Simulation summary

tiemannite (HgSe), +1.2% shear, axes [110] and [001]
functional: MACE-MPA-0+D3(BJ) (machine-learned potential)
energy relative to the unstrained cell: 0.243 meV/atom
shear stress: 0.215 GPa

Na2Sn2O5 (C2/m)
functional: PBEsol
remark: doubtful
hole mass (harmonic mean over directions): 3.213 m_e

Al3GaB2N6 (P3m1), at p = 10 GPa
functional: HSE06@PBE
calculated smallest direct gap: 5.339 eV

Al4IrRh3 (P4/mmm), at p = 2.5 GPa
functional: HSE12s
volume: 13 Å³ per atom

B3Al4As6P (Imm2)
functional: r2SCAN
hole mass (harmonic mean over directions): 0.276 m_e

CV2 (Pbcn)
functional: r²SCAN+rVV10
density of states within about 0.4 eV of the Fermi level: 0.584 states/eV per atom

CoIr4Hf5 (P4/mmm)
functional: LDA
remark: not the ground state
density of states within about 0.2 eV of the Fermi level: 0.858 states/eV per atom
largest spin moment on one atom: 0.000 μB

AlAgPtRh (F-43m), at p = 5 GPa
functional: TM
density of states within about 0.2 eV of the Fermi level: 0.596 states/eV per atom
mean Fermi velocity: 4.353 10⁵ m/s